## TaMo3S7Se (P3m1), As_S defect (site 3 of 7), 1/28 substitution
LDA results
remark: doubtful: it includes the strain energy of another functional's geometry
ΔE_sub: 2.62 eV

## yttrium platinum arsenide YPt3As (I4mm), (100) surface plane, slab thickness = 8.0 Å
HISS results
workfunction: 4.00 eV

## K2CdGeSe3S (Cm)
LDA results
remark: doubtful: it includes the strain energy of another functional's geometry
E_f: -0.81 eV atom⁻¹

## La-Y-Ag compound LaY4Ag (P4/mmm)
PBEsol results
E_f: -0.08 eV atom⁻¹

## Ta-Nb-Ni compound TaNbNi (Fmmm)
r2SCAN+SOC results
density of electronic states g(E) within roughly 0.4 eV on either side of the Fermi level: 0.907 states/eV per atom

## barium iridium oxide Ba2IrO4 (P4/mmm), neutral V_Ba defect, supercell of 28 atoms
r2SCAN results
remark: not the ground state
avg. 1NN radial relaxation around the defect (+ outward, − inward): 0.165 angstrom
maximum displacement of a host atom from its unrelaxed position: 0.250 angstrom

## La-Pd-In compound LaPdIn2 (Cmcm), (001) surface plane, slab thickness = 11.2 Å
r2SCAN results
workfunction: 3.88 eV

## Ru-Rh-Al compound RuRhAl12 (Amm2), neutral Rh_i defect, supercell of 28 atoms
r2SCAN results
density of electronic states g(E) within roughly 0.4 eV on either side of the Fermi level: 0.306 states/eV per atom

## MoVS2Se2 (P-6m2), neutral Mo_Se defect, 24-atom cell, chemical potentials of the pure elements
LDA results
remark: doubtful: it includes the strain energy of another functional's geometry
defect formation energy: 3.71 eV

## ScAlN2 (P3m1)
PET-OMat-S (machine-learned potential) results
average volume per atom: 12.6 Å^3/atom

## Cu-Al compound CuAl4 (I4/mmm), Ge_Al defect (next to 12 Al), 1/20 substitution
AM05 results
density of electronic states g(E) within roughly 0.4 eV on either side of the Fermi level: 0.330 states/eV per atom

## Ti-Pt-Cu compound Ti2Pt3Cu3 (R32), Zn_Pt defect, 1/12 substitution
r2SCAN+SOC results
density of electronic states g(E) within roughly 0.4 eV on either side of the Fermi level: 0.324 states/eV per atom

## Ti5VIr6 (Immm), (001) surface, 18.2 Å film
PET-OMat-S (machine-learned potential) results
γ_surf: 2.40 J m⁻²

## chromium palladium arsenide CrPdAs (P-62m), (10-10) surface plane, slab thickness = 16.8 Å
PBEsol results
avg. NN distance r_NN: 2.455 angstrom
slab thickness d between the centres of the outermost atoms: 15.03 angstrom
minimum distance between any two atoms: 2.377 angstrom

## Ca4ZnSn2 (R-3m), neutral Ca vacancy (5-fold site), 28-atom cell, from the pure elements
PBEsol results
defect formation energy: 1.74 eV

## RaFAt (P4/nmm), Cl substituting for F, 1 in 8
HSE06 results
ΔE_sub: 2.38 eV

## In5Ga3P4As4 (Cm), neutral Ga vacancy (site 3 of 3), 32-atom cell, from the pure elements
SevenNet-0 (machine-learned potential) results
defect formation energy: 2.21 eV

## Zr5BSn3 (P63/mcm), neutral V_Sn defect, 36-atom cell, chemical potentials of the pure elements
WC results
remark: doubtful: it includes the strain energy of another functional's geometry
defect formation energy: 3.92 eV

## CsGaP (Immm), (100) surface, 7.7 Å film
LDA results
remark: doubtful: it includes the strain energy of another functional's geometry
γ_surf: 0.77 J m⁻²

## Pd3AuSn2Sb6 (R-3), (0001) surface, 11.3 Å film
r2SCAN results
avg. NN distance r_NN: 2.694 angstrom
slab thickness d between the centres of the outermost atoms: 9.670 angstrom
minimum distance between any two atoms: 2.643 angstrom

## InB4Sb5 (Cm), neutral V_Sb defect (next to 2 B), supercell of 30 atoms
PBEsol results
density of electronic states g(E) within roughly 0.4 eV on either side of the Fermi level: 0.139 states/eV per atom

## CaLa2Pt2 (P4/mbm), (100) surface, 11.9 Å film
MS-B86bl results
workfunction: 2.59 eV

## Cd3Zn2S3Te2 (Cm)
r2SCAN+D3(BJ)-ATM+SOC results
electron effective mass: 0.13 m₀

## CsO4Br (I41/amd)
r2SCAN results
remark: doubtful
hole eff. mass (directional harmonic avg.): 4.487 m₀